DFT results

With r²SCAN+rVV10//rev-vdW-DF2, we obtain for the reaction 2/3 Al(CH3)3(g) + MoO2Br2(g) → Mo(s) + 2/3 AlBr3(g) + 2 CO(g) + 3 H2(g) (remark: this method missed its lab check, putting depositions too far uphill) an electronic reaction energy of 3.07 eV, a reaction free energy with each gas at 1 bar (200 °C) of 0.21 eV, a reaction free energy with each gas at 1 bar (300 °C) of -0.26 eV and a reaction free energy with each gas at 1 bar (400 °C) of -0.74 eV. Calculations on the 7-cation-layer free-standing (001) slab of α-PbO₂-structured SnO₂ (Pbcn) (pristine surface, indexed using lattice parameters 4.7, 5.7 and 5.2 Å) with r²SCAN+rVV10 (remark: not checked against measurements; the k-mesh can miss a band edge) yield an electron affinity (from the bulk band edge, mean of both faces) of 6.30 eV. Calculations on fcc Cu Σ5 (210)[001] symmetric tilt grain boundary with Ti segregant (Cu-site substitution, solute areal density 3.5 nm⁻²) with LAK + Landauer transport (remark: the same calculation in r2SCAN missed its lab check on pure metals' clean boundaries; the solute changed the boundary's structure; may not be converged) yield a specific resistance added to the clean boundary's of 0.346 fΩ m², a specific resistance of 0.491 fΩ m², a mean electron reflection probability of 36.2 % and a Landauer conductance per area of 0.7367 ×10¹⁵ S/m². With ωB97M-V//ωB97X-D3(BJ), we obtain for the electron-impact fragmentation of OsOF gas into the cation OsO⁺ and the atomic anion F⁻ (remark: not checked against measurements; a ground state's spin is unsure) a thermochemical threshold energy at 0 K of 11.14 eV. With r²SCAN, we obtain for the (110)-oriented all-bcc Mo/W/Mo sandwich with a spacer of 7 W monolayers (listed bottom to top, strain ≤ 0.4%, close-packed rows parallel) (remark: an idealized interface) a net Bader charge per area of the lower Mo of 0.7 e/nm², a net Bader charge per area of the W of -1.4 e/nm² and a net Bader charge per area of the upper Mo of 0.7 e/nm². Calculations on an O atom (bonded to 3 In and 1 Zn at 2.06 to 2.29 Å) in amorphous In-Ga-Zn-O (In:Ga:Zn = 2:1:1) (undefected host, quenched structure no. 5) with r²SCAN (remark: such values missed their lab check; a learned potential made the glass; the sign means little, as η is near 1) yield a quadrupole coupling C_Q of ¹⁷O of 3.02 MHz and a field-gradient asymmetry η of 0.90. Calculations on [Co(C₆H₅O₇)(H₂O)₃]- in aqueous media (octahedral, quartet, ligand bound by 1 alcohol OH and 2 carboxyl O, protonated at coordinated alcohol O; ligand, in any protonation state: citrate) with ωB97M-V/SMD//B3LYP-D4 with no outer waters yield a Wiberg bond order from Co to the ligand's carboxyl O of 0.20, a Wiberg bond order from Co to the ligand's alcohol OH of 0.15, a lowest Wiberg bond order from Co to water of 0.14 and a highest Wiberg bond order from Co to water of 0.15. With r²SCAN, we obtain for RuAl (210) (#221) (Al-terminated side of a relaxed Ru/Al-terminated slab, 16.0 Å thick, 1×1 surface cell, interlayer spacing 0.67 Å at the cut, Al atom 1.23 Å beneath the outermost atom) (remark: r2SCAN probably overstates the clean faces' magnetism) an outward displacement from the bulk site of -0.07 Å, a lateral displacement from the bulk site of 0.02 Å, a Bader charge of 1.81 e, a shortest Al-Ru distance of 2.533 Å and an atomic magnetic moment of 0.00 μB. With harmonic transition-state theory on RPBE//rev-vdW-DF2, we obtain for the CHCHCHCHC* + O* → CCHCHCHC* + OH* step on the (101̄5) surface of Ru a log10 of the forward rate constant in s⁻¹ (200 °C, per site at unit coverages) of -3.0, a log10 of the forward rate constant in s⁻¹ (300 °C, per site at unit coverages) of -0.2, a log10 of the forward rate constant in s⁻¹ (400 °C, per site at unit coverages) of 1.8 and a log10 of the backward rate constant in s⁻¹ (300 °C, per site at unit coverages) of -3.9. Calculations on the splitting of Ni(CO)₃* into Ni(CO)₂* and CO* on the NiSi₂(111) surface with silicon as the outermost layer with rev-vdW-DF2 (remark: the saddle has no imaginary mode on a rigid slab) yield a Ni-C distance in the transition state (breaking bond) of 2.64 Å, a net Bader charge on the adsorbate in the transition state of -0.50 e and a zero-point correction to the forward barrier of -0.02 eV. Calculations on Sr on Ga's site in wurtzite GaN (P63mc) (in its lowest form at each charge) with DD-r²SCAN (remark: not checked against measurements) yield a lowest principal value of the elastic dipole (positive if it expands the crystal) (charge 0) of 17.4 eV, a middle principal value of the elastic dipole (positive if it expands the crystal) (charge 0) of 20.4 eV and a highest principal value of the elastic dipole (positive if it expands the crystal) (charge 0) of 22.5 eV. With HSE06 ΔSCF on r²SCAN+rVV10 geometries, we obtain for a surface Ga atom (bonded to 5 O; 4.4 Å below the adsorbate-free surface's top heavy atom) beside reacted H2S (split into SH (on Zn) and H (on O)) on amorphous InGaZnO₄ with 6.9 OH groups/nm² (adsorbate coverage of 0.86 per nm²) (remark: its lab check passed, but had no case like this; one small patch, and a learned potential made the glass; the surface is metastable, as it has a lower form; its calibration, in a metal, may not carry over; other products may be lower) a core-level Ga 2p3/2 binding energy (from the vacuum level of the adsorbate-free surface, calibrated to one measured line) of 1121.99 eV. With B2GP-PLYP-D3(BJ)//ωB97X-D3(BJ), we obtain for the gas-phase ion-pair formation e⁻ + SbF4 → SbF3⁺ + F⁻ + e⁻ (remark: not checked against measurements) a thermochemical threshold energy at 0 K of 10.24 eV. Calculations on a Cl atom (bonded to Al; accepting an H bond from O) of intact adsorbed AlMe2Cl on TiN(111) with a complete O monolayer at the would-be N positions and 1/3 ML of H bound to O (adsorbate coverage of 1.08 per nm²) with RPBE ΔSCF on r²SCAN+rVV10 geometries (remark: its lab check passed, but had no case like this; an idealized termination; the hole is probably overscreened in this small cell) yield a core-level Cl 2p3/2 binding energy (from the Fermi level, calibrated to one measured line) of 199.10 eV. With LDA, we obtain for rutile-phase TiO₂ containing 1 Al and 1 Ta in place of Ti atoms per 8 formula units (lowest-energy configuration sampled, (110) thin film at +2% biaxial epitaxial strain, space group P1, axes referred to ideal rutile with a ≤ b, monodomain at 0 K and constant strain) (remark: the same calculation in r2SCAN+rVV10 missed its lab check; for one orientation of the dopants; seems to include a switch that may be irreversible; the cell is polar, so this may be a frozen ferroelectric's response; undoped rutile TiO2 comes out much too soft) a permittivity between fields of ±1 MV/cm (normal to the film) of 153, a polarization induced by 1 MV/cm (normal to the film, in the stiffer sense) of 10.12 μC/cm² and an energy density stored at 1 MV/cm (normal to the film, in the stiffer sense) of 4.47 J/cm³. Calculations on aqueous Si-O scission with HF₂⁻ as the etching species (Si(OH)F₂-OSiH₃ cluster for SiO₂) (4 additional explicit water molecules, 1 M etchant, associative mechanism) with ωB97M-V/SMD//B3LYP-D4 (remark: this method missed its lab check) yield an electronic energy of the third intermediate relative to the separated reactants (adduct) of -79.3 kJ/mol, an electronic energy of the fourth transition state relative to the separated reactants (Si-O breaks) of -69.4 kJ/mol and an electronic energy of the product complex relative to the separated reactants of -88.4 kJ/mol. Calculations on Ni₂In₃ (#164) with r²SCAN (remark: not checked against measurements) yield a product ρλ of resistivity and mean free path (constant mean free path, along a) of 12.9 ×10⁻¹⁶ Ω m², a product ρλ of resistivity and mean free path (constant mean free path, along c) of 19.8 ×10⁻¹⁶ Ω m² and a product ρλ of resistivity and mean free path (constant mean free path, averaged over directions) of 14.6 ×10⁻¹⁶ Ω m². Calculations on SiHOH adsorbed on the (110) facet of tetragonal-phase MoSi₂ terminated by molybdenum and silicon with rev-vdW-DF2 (remark: this method missed its lab check) yield a formation energy (against H2O(g), SiH4(g) and H2(g)) of -1.76 eV. With r²SCAN+rVV10, we obtain for Sr-doped wurtzite Zn₀.₆₇Mg₀.₃₃O with Sr on 8.33% of cation sites (stress-free, Zn₂₈Mg₁₆Sr₄O₄₈ SQS supercell, one configuration) (remark: not checked against measurements) a longitudinal sound speed along c at open circuit of 6.47 km/s. Calculations on a Ga atom (bonded to 4 O; 3.57 Å from the defect) at an O vacancy (charge 0; the missing O was bonded to 2 Ga and 2 Zn; nearest metals Ga at 1.6 Å, Ga at 1.7 Å, Zn at 2.6 Å, Zn at 2.8 Å and Zn at 3.3 Å) in amorphous ternary oxide containing gallium and zinc in a mole ratio of 1 to 2 with LAK on r²SCAN geometries (remark: such values missed their lab check; a learned potential made the glass; includes a lasting rearrangement of the glass) yield a quadrupole coupling C_Q of ⁷¹Ga of 18.2 MHz. Calculations on HfO₂:Gd,Ta (3.12 and 3.12 cat%, respectively) in the monoclinic P21/c phase (stress-free, Hf₃₀GdTaO₆₄ SQS supercell, one configuration) with r²SCAN+rVV10 yield a mean Bader charge of Gd of 2.19 e, a mean Bader charge of Hf of 2.72 e, a mean Bader charge of Ta of 3.04 e and a mean Bader charge of O of -1.36 e. With r²SCAN+rVV10, we obtain for a 6-layer stack of H-MoTe2 in AbA BcB CaC AbA BcB CaC stacking (sites lettered from the bottom, anions in capitals) (remark: not checked against measurements) an interlayer binding energy (per interface) of 21.70 meV/Å², an electrostatic potential step (vacuum above minus below) of -264.5 mV and an out-of-plane 2D polarization (positive upward) of -2.342 pC/m. With TASK on r²SCAN geometries, we obtain for P-substituted 4H-SiC (P63mc, dopant concentration 7.6×10²⁰ cm⁻³, 1.56% of Si positions) (neutral dopant in a periodic supercell, quasi-cubic site with 4 C neighbors, undoped r2SCAN lattice parameters, 3m site symmetry, without SOC) (remark: not checked against measurements; another form is close in energy, and other methods may prefer it) a dopant scattering potential for electrons (rms matrix element times cell volume, between states 1.18 Å⁻¹ apart and 0.00 eV from the band edge) of 21 eV Å³. With r²SCAN, we obtain for a Ga atom (bonded to 4 O at 1.82 to 1.89 Å) in amorphous In-Ga-Zn oxide (In:Ga:Zn = 10:1:1) (defect-free, quenched sample 2) (remark: such values missed their lab check; a learned potential made the glass) a quadrupole coupling C_Q of ⁷¹Ga of 16.6 MHz and a field-gradient asymmetry η of 0.76.